First-principles data

PET-OMAD-S (machine-learned potential) run on Cd2Zn4SeTe5 (P3m1) (remark: without LO-TO splitting) finished: maximum zone-center phonon frequency (no LO-TO splitting) = 216 1/cm
GGA-PBEsol run on LaZn4Si3 (P4/mmm) (remark: without LO-TO splitting) finished: maximum zone-center phonon frequency (no LO-TO splitting) = 444 1/cm
GGA-PBEsol run on MnAlSi (I4/mmm), constrained to the MnGaSi lattice (remark: without LO-TO splitting) finished: maximum zone-center phonon frequency (no LO-TO splitting) = 480 1/cm
r²SCAN run on Ca2Sc3GaTe8 (Pm), constrained to the Ca2Al3GaTe8 lattice (remark: without LO-TO splitting) finished: maximum zone-center phonon frequency (no LO-TO splitting) = 319 1/cm
BEEF-vdW run on ScHfP2 (P4/mmm) (remark: without LO-TO splitting) finished: maximum zone-center phonon frequency (no LO-TO splitting) = 350 1/cm
PET-MAD-S 1.6 (machine-learned potential) run on Sr2AuZn (Amm2) (remark: without LO-TO splitting) finished: maximum zone-center phonon frequency (no LO-TO splitting) = 136 1/cm
GGA-PBEsol run on LiCuSc2Se4 (I-42m) (remark: without LO-TO splitting) finished: maximum zone-center phonon frequency (no LO-TO splitting) = 324 1/cm
r2SCAN+D3(BJ)-ATM run on CsTlO2 (R-3m), (0001) plane strained biaxially by -1.5% (remark: without LO-TO splitting) finished: maximum zone-center phonon frequency (no LO-TO splitting) = 428 1/cm
r²SCAN run on Y2C3N6 (C2/m) (remark: without LO-TO splitting) finished: maximum zone-center phonon frequency (no LO-TO splitting) = 2105 1/cm
PET-OMat-S (machine-learned potential) run on HfNiGe (P63mc) (remark: without LO-TO splitting) finished: maximum zone-center phonon frequency (no LO-TO splitting) = 250 1/cm
r2SCAN+D3(BJ) run on Bi2OS2 (P4/nmm), +6.75% shear strain between [001] and [100] (remark: without LO-TO splitting) finished: maximum zone-center phonon frequency (no LO-TO splitting) = 486 1/cm
r²SCAN run on Ba2Ag2S2Se (C2/m), (001) plane strained biaxially by -1.5% (remark: without LO-TO splitting) finished: maximum zone-center phonon frequency (no LO-TO splitting) = 249 1/cm
r²SCAN run on Pt3Ni2Au (P4/mmm), at 10 GPa (remark: doubtful; without LO-TO splitting) finished: maximum zone-center phonon frequency (no LO-TO splitting) = 264 1/cm
PET-OMat-S (machine-learned potential) run on Ni2C (I4/mcm) (remark: without LO-TO splitting) finished: maximum zone-center phonon frequency (no LO-TO splitting) = 340 1/cm
GGA-PBEsol run on InGa3P3As (R3m) (remark: without LO-TO splitting) finished: maximum zone-center phonon frequency (no LO-TO splitting) = 362 1/cm
GGA-PBEsol run on SnSiC (P-3m1), +1.5% [1-100] uniaxial strain (remark: without LO-TO splitting) finished: maximum zone-center phonon frequency (no LO-TO splitting) = 829 1/cm
GGA-PBEsol run on Pb3CdSe4 (C2/m), -2.25% biaxial strain parallel to (010), zero out-of-plane strain (remark: without LO-TO splitting) finished: maximum zone-center phonon frequency (no LO-TO splitting) = 159 1/cm
HSE run on Ti2NbAl3 (Cmmm) (remark: without LO-TO splitting) finished: maximum zone-center phonon frequency (no LO-TO splitting) = 328 1/cm
HSE run on Hf3InN (Pm-3m) (remark: without LO-TO splitting) finished: maximum zone-center phonon frequency (no LO-TO splitting) = 442 1/cm
HSE run on La2GaGe (Fm-3m) (remark: without LO-TO splitting) finished: maximum zone-center phonon frequency (no LO-TO splitting) = 133 1/cm
r²SCAN run on Na2Sc2SeTe3 (C2), constrained to the Na2Ga2SeTe3 lattice (remark: without LO-TO splitting) finished: maximum zone-center phonon frequency (no LO-TO splitting) = 301 1/cm
MACE-MPA-0 (machine-learned potential) run on Zr2Ag2GaAl (P-6m2) (remark: without LO-TO splitting) finished: maximum zone-center phonon frequency (no LO-TO splitting) = 304 1/cm
GGA-PBEsol run on Cs2KNaOI2 (Immm), (001) plane strained biaxially by +2.4% (remark: without LO-TO splitting) finished: maximum zone-center phonon frequency (no LO-TO splitting) = 278 1/cm
optB88-vdW run on NiPt3Al8 (Pm-3m) (remark: without LO-TO splitting) finished: maximum zone-center phonon frequency (no LO-TO splitting) = 333 1/cm